Q: What does DFT (PBEsol) give for T′-La2PdO4 (I4/mmm) (r2SCAN structure) (remark: it has a gap, or nearly one, in some functional, so may be no metal)?
A: The a-axis ρ₀λ figure of merit in the constant-mean-free-path approximation is 21.7 ×10⁻¹⁶ Ω m², the ρ₀λ product along c (constant mean free path approximation) is 6790 ×10⁻¹⁶ Ω m² and the resistivity × mean free path (constant MFP, based on direction-averaged conductivity) is 32.5 ×10⁻¹⁶ Ω m².

Task: estimate the r2SCAN meta-GGA result for AlN (wurtzite), In content 8.33% of all cation sites, In in alternate (0001) layers only (stress-free, Al44In4N48 cell) (remark: the same calculation in r2SCAN+rVV10 missed its lab check).
Answer: high-frequency relative permittivity ε∞ perpendicular to c 4.37 and high-frequency dielectric constant parallel to the c axis 4.57

Task: estimate the r2SCAN+rVV10 on rescaled rev-vdW-DF2 geometries result for Mo(100) with one top-layer Mo atom replaced by As (remark: the same calculation in rev-vdW-DF2 missed its lab check on pure metals; run without spin, though it may be magnetic; metastable, as the impurity lies lower away from the site).
Answer: formation energy of substitutional As at the Mo site relative to AsH₃(g) − 3/2 H₂(g) and Mo(s) -2.83 eV and energy change on moving the impurity to this site from an equivalent site 4.6 Å below the surface -2.93 eV

Task: estimate the B2GP-PLYP-D3(BJ)//ωB97X-D3(BJ) result for electron-induced dipolar dissociation (DD) of an isolated AsBr molecule into As⁺ and Br⁻ (remark: not checked against measurements; an atom's spin-orbit lowering may be too small).
Answer: thermodynamic threshold energy at 0 K 9.04 eV

Task: estimate the DFT (PBEsol) result for indium diffusing interstitially in anatase TiO₂ (#141) (path: the lowest for long-range travel, charge +3) (remark: not checked against measurements).
Answer: diffusion barrier 0.82 eV, activation volume for migration (positive when the barrier increases with pressure) -5.5 Å^3, ∂Em/∂ε_biax in the (001) plane, tensile strain positive 93 meV/%, (∂Em/∂ε)_min over orientations, uniaxial stress along [100], tension positive -78 meV/% and (∂Em/∂ε)_max over orientations, uniaxial stress along [100], tension positive 155 meV/%

Q: What does RPBE//r2SCAN+rVV10 give for the etch reaction InF3(s) + 2 HCOOH(g) → InF(HCOO)2(g) + 2 HF(g) of bulk InF3 (R-3c) (remark: only r2SCAN+rVV10 has a lab check's verdict)?
A: The ΔE_rxn per atom removed (overall reaction) is 1.25 eV.

Task: estimate the r2SCAN+rVV10 result for anatase TiO2 with 2 Er for Ti and 1 O vacancy in 12 formula units (lowest arrangement found, stress-free, space group P1) (remark: not checked against measurements).
Answer: shortest cell length 3.787 Å, length of the second-longest cell vector 3.858 Å, lattice constant along the longest crystallographic axis 9.996 Å, Vf.u. 36.51 Å^3 and maximum displacement from an ideal lattice site 0.64 Å

Task: estimate the r2SCAN+rVV10 result for Co(CO)3(NO) adsorbed on bare Cu(111) (0.88 nm² cell).
Answer: change in the surface-normal dipole moment per cell on adsorption, positive if its positive end is on the vacuum side -0.14 e Å, ΔΦ 0.31 eV, ZPVE contribution to the adsorption energy -0.05 eV and harmonic ΔS of adsorption at 250 °C and 1 bar -194 J/(mol K)

Q: What does ωB97M-V//ωB97X-D3(BJ) give for gaseous MoO(NMe2)2 (name: bis(dimethylamido)oxomolybdenum)?
A: The contribution of molybdenum 4d atomic orbitals to the molecular orbital that loses an electron on vertical ionization is 70 %, the contribution of molybdenum 5s atomic orbitals to the molecular orbital that loses an electron on vertical ionization is 21 % and the hole-orbital RMS radius (vertical ionisation) is 1.5 Å.

Q: What does ωB97M-V//ωB97X-D3(BJ) give for gaseous In(dmp) (name: (3-dimethylaminopropyl)indium)?
A: The positive-ion energy change on relaxing from the neutral's geometry is -0.21 eV.

Q: What does PBEsol (partly with r2SCAN force constants) + T-matrix and Boltzmann transport give for O on P's site in zinc-blende InP (F-43m) (charge -1, no free-carrier scattering, 1e20 defects/cm³) (remark: the same calculation in r2SCAN missed its lab check on dopants that give free carriers; the defect's scattering is probably a little low; from a small supercell, whose images affect the defect strongly)?
A: The phonon thermal conductivity kph at 300 K for a Casimir length of 20 nm is 3.53 W m-1 K-1, the phonon thermal conductivity kph at 300 K for a Casimir length of 100 nm is 7.62 W m-1 K-1 and the phonon thermal conductivity kph at 300 K for a Casimir length of 1000 nm is 15.6 W m-1 K-1.

Task: estimate the ωB97X-D3(BJ) result for the gas-phase ligand exchange Ru(CH3)Cp(CO)2 + SiH2Cl2 → RuCpCl(CO)2 + SiH2ClCH3.
Answer: newly formed Ru–Cl bond distance in product 1 2.37 Å, Mayer bond order (MBO) of the newly formed Ru–Cl bond in the first product 0.89, Hirshfeld charge of Ru in the first product 0.33 e, length of the newly formed Si–C bond in the second product 1.86 Å, Mayer bond order between the newly bonded Si and C atoms in the second product 1.13 and Si Hirshfeld charge (product 2) 0.35 e

Task: estimate the scalar-relativistic r2SCAN result for the isolated neutral F–Ca diatomic system (lowest electronic state found, the interaction energy over the bare nuclei's repulsion) (remark: not checked against measurements).
Answer: screening function Φ(R = 1.5 Å) -0.00157 and screening function Φ(R = 1.6 Å) -0.00271

Q: What does r2SCAN+rVV10 give for one CO2 molecule in organosilicate glass (SiCOH) with CH3/Si = 1 (Si₂₂C₂₂O₃₃H₆₆ model) (at one cell's bottleneck, centred 0.97 Å from the nearest atom of the undisturbed glass, closest contact O to H 2.51 Å) (remark: not checked against measurements; the glass is a bond-switching model; a lower path may be missing)?
A: The permeation barrier (highest point on the lowest-barrier path through the glass, relative to the free gas) is -0.01 eV, the diffusion barrier (highest point on the lowest-barrier path through the glass, relative to the lowest-energy site) is 0.42 eV and the zero-point energy correction to the permeation barrier is 0.02 eV.

Q: What does DFT (PBEsol) give for polar orthorhombic (Pca21) HfO2 ((011) film at +3% biaxial strain, lowest unconstrained path found for polarization reversal in 32 formula units) (remark: not checked against measurements)?
A: The switching barrier Eb is 21.5 meV per formula unit.

Task: estimate the r2SCAN meta-GGA result for an extra Rb atom in amorphous SiO2 (Fermi level at mid-gap) (remark: not checked against measurements; a learned potential made the glass).
Answer: q of the most stable charge state 1 e

Q: What does r2SCAN meta-GGA give for polar orthorhombic (Pca21) HfO2 with Ce on 6.25% of the cation sites ((111) film at -2% biaxial strain, one quasi-random Hf30Ce2O64 cell) (remark: not checked against measurements)?
A: The cell parameter a is 5.216 Å, the b lattice parameter is 5.027 Å and the lattice constant c is 5.064 Å.

Task: estimate the PBEsol (partly with r2SCAN force constants) + T-matrix result for the Fe(Mg) defect in magnesium oxide (MgO) (charge +1, 5 unpaired electrons) (remark: not checked against measurements; the defect's scattering is probably a little low; a weak resonance can come from the cell's size; leaves out scattering by the defect's spin or reorientation).
Answer: resonant frequency of phonon–defect scattering 5.5 THz

Q: What does r2SCAN+rVV10 give for the band of the bend of OH bonded to Si (mixed with the antisymmetric Si-O stretch of OH bonded to Si; motion of the slab's own bonds; the lower in wavenumber of 2 such; 5 modes per cell) on α-quartz SiO2(0001) with 9.7 geminal silanols per nm² (1.4 nm² cell)?
A: The fraction of the band's vibrational character from the assigned motion is 73 %.

Task: estimate the HSE06 hybrid DFT result for wurtzite Al₀.₆₇Sc₀.₃₃N alloyed with La at 12.5% of the cation sites (stress-free, one quasi-random Al26Sc16La6N48 cell).
Answer: static dielectric constant perpendicular to c at fixed strain 11.67 and static relative permittivity εr along c at constant strain 15.46

Q: What does PBE0-D3(BJ)/SMD//B3LYP-D4 give for the Zn-O cleavage step in wet etching of In, Ga, Zn or Sn oxide (e.g. IGZO or ITO) with aqueous HCl (cluster model Zn(OH)(H₂O)₂-OZn(OH)(H₂O)₂) (3 further explicit waters, etchant at 1 mol/L, its parts already together, a path on which the metal first binds the new group) (remark: this method missed its lab check; the metal has fewer neighbors than in many solids, so may react far more easily than its film; the metal may hold too few waters; ωB97M-V's barriers on metals are below measured ones; forms with a further bridge, which can be much lower, were left out)?
A: The Gibbs free energy barrier at 25 °C (largest rise from the reactants or any preceding minimum) is 46.7 kJ/mol and the log10 of the pseudo-first-order Eyring rate constant per bond in s⁻¹ at 25 °C and 1 mol/L preassociated etchant is 4.6.

Task: estimate the B2GP-PLYP-D3(BJ)//ωB97X-D3(BJ) result for electron-impact cracking of CoOF₂ gas to CoOF⁺ + F + 2e⁻ (remark: not checked against measurements; a ground state's spin is unsure).
Answer: thermodynamic threshold energy at 0 K 15.16 eV

Q: What does HSE06 (partly with r2SCAN force constants) + T-matrix and Boltzmann transport give for the Ta(Ga) defect in alpha-Ga₂O₃ (charge +2, no free-carrier scattering, 1e20 defects/cm³, averaged over directions) (remark: the same calculation in r2SCAN missed its lab check on dopants that give free carriers; the defect's scattering is probably a little low)?
A: The phonon thermal conductivity kph at 300 K for a Casimir length of 20 nm is 5.01 W m-1 K-1, the phonon thermal conductivity kph at 300 K for a Casimir length of 100 nm is 7.19 W m-1 K-1 and the phonon thermal conductivity kph at 300 K for a Casimir length of 1000 nm is 10.2 W m-1 K-1.

Q: What does ωB97M-V//ωB97X-D3(BJ) give for gaseous Fe(iPr-amd) (name: (N,N'-diisopropylacetamidinato)iron)?
A: The proportion of Fe 3d character in the extra electron's orbital in the optimised anion structure is 50 %, the proportion of Fe 4s character in the extra electron's orbital in the optimised anion structure is 39 %, the added-electron orbital character not attributable to occupied free-atom shells (geometry-optimized anion) is 7 % and the rms radius of the added electron's orbital at the anion equilibrium geometry is 1.8 Å.

Task: estimate the ωB97M-V//ωB97X-D3(BJ) result for gaseous ZrF⁺ (cation of: zirconium monofluoride).
Answer: GS spin multiplicity 3

Q: What does r2SCAN+rVV10 give for the reaction N-H* + Ru(PhEt)(Et-chd) → N-Ru(PhEt)(Et-chd·H)* (Ru(PhEt)(Et-chd) = (1-ethyl-1,4-cyclohexadiene)(ethylbenzene)ruthenium) on NH₂/NH₃-terminated AlN(0001), with NH₂ on 3/4 and NH₃ on 1/4 of the topmost Al atoms (1.00 nm² cell) (remark: this method missed its lab check on barriers; a lower path may exist; the polar slab has an unscreened field)?
A: The saddle-point energy relative to the isolated reactants is 1.83 eV.

Task: estimate the ωB97X-D3(BJ) result for the gas-phase reaction Hf(CH3)2Cp2 + cyclo[CH2SiH2CH2SiH2] → Hf(CH2SiH2CH2SiH2(cyclo[CHCHCHCHCH]))(CH3)2Cp (second reactant: a molecular model of a carbosilane ring of two Si; surface modeled: a low-k organosilicate).
Answer: entropy change of the reaction at 298 K and 1 bar -146.9 J/(mol K) and ZPE contribution to the enthalpy of reaction -3.9 kJ/mol

Q: What does RPBE//r2SCAN+rVV10 give for the reaction O(g) → O(surface) on MoS₂ monolayer with an O adatom density of 0.7 nm⁻² (1.40 nm² cell) (remark: not checked against measurements)?
A: The mean ΔE_rxn from zero up to this coverage is -3.16 eV.

Q: What does CCSD(T)//ωB97X-D3(BJ) give for the gas-phase DEA channel Pt(OH)₂ + e⁻ → Pt(OH)⁻ + OH (remark: not checked against measurements; a ground state's spin is unsure)?
A: The thermodynamic threshold energy at 0 K is 1.50 eV.

Task: estimate the ωB97M-V/SMD//B3LYP-D4 with no outer waters result for aqueous [In(C2H3O3)(H2O)4]²⁺ (octahedral, singlet, ligand bound by 1 alcohol OH and 1 carboxyl O, protonated at coordinated alcohol O; ligand, in any protonation state: glycolate).
Answer: ε_HOMO -10.601 eV, E_LUMO (possibly a diffuse state) -0.102 eV, Gibbs energy of solvation in a continuum solvent -1087.4 kJ/mol and dipole moment about the center of mass 21.71 D

Task: estimate the HSE06 ΔSCF on r2SCAN+rVV10 geometries result for an F atom (bonded to C, and to Al of the surface) of intact adsorbed CHF3 on clean (0001) face of Al₂O₃ in the alpha phase (coverage 0.73 per nm²) (remark: its lab check passed, but had no case like this).
Answer: EB(F 1s) (adsorbate-free surface E_vac = 0, calibrated to one experimental line) 694.11 eV

Task: estimate the ωB97M-V//ωB97X-D3(BJ) result for the gas-phase dissociative ionization e⁻ + InMe(O2CH) → InMe + O2CH⁺ (rearranged) + 2 e⁻ (remark: not checked against measurements).
Answer: thermodynamic threshold energy at 0 K 10.48 eV